Simulation summary

| formula | symmetry | system | method | remark | result |
|---|---|---|---|---|---|
| RuF2I2 | No. 65 | - | r2SCAN meta-GGA | doubtful: the result may have an error that comes from the set-up or the analysis | maximum local spin moment 1.232 μB |
| AsNO | No. 9 | on the lattice of PNO | r2SCAN meta-GGA | - | S-wave velocity of the polycrystalline material 2.089 km/s; Debye temperature derived from elastic moduli 302.5 K |
| intermetallic Pt5PdCo6 | No. 71 | - | r2SCAN meta-GGA | - | magnetization M 1.22 Bohr magnetons per atom |
| manganese rhodium arsenide Mn2Rh3As | No. 164 | - | PET-OMat-S (machine-learned potential) | without LO-TO splitting | highest Γ-point phonon frequency 239 1/cm |
| intermetallic TaCr7 | No. 139 | at 6 GPa | r2SCAN meta-GGA | - | bulk modulus B 284 GPa |
| Fe3Al2Ga | P-3m1 | - | DFT-LDA | - | lowest optical phonon frequency at Γ (imaginary shown as negative) 160.2 1/cm |
| iron telluride FeTe3 | No. 11 | - | WC | doubtful: it includes the strain energy of another functional's geometry | ΔEf 0.00 eV/atom |
| PtCoGeSi | No. 6 | - | BLYP | - | calculated bandgap energy 0.00 eV |
| intermetallic LaRu3Ni2 | No. 191 | - | MACE-MPA-0 (machine-learned potential) | - | lowest optical phonon frequency at Γ (imaginary shown as negative) -52.05 1/cm |
| C10H6Tl2F4N4 | C2/m | at 2 GPa | DD-r2SCANH | - | calculated bandgap energy 3.88 eV |
| Zr2Ni2GeSb | No. 122 | - | SOGGA11 | - | electronic density of states near the Fermi level (within about 0.4 eV) 0.407 states/eV per atom |
| Y2Co2CIn2 | No. 12 | at 2.5 GPa | r2SCAN meta-GGA | - | d_max from Co to its first coordination shell 1.753 Å; volume change -2.585 % |